- Sr2Pd2N (Pmmm): r2SCAN largest local moment 0.06 Bohr magnetons, saturation magnetisation μ_0M_s 0.02 T, unsigned degree of spin polarisation at E_F 10 %
- H6IrNi (P-1, #2): r2SCAN mean atomic volume 7 Å^3/atom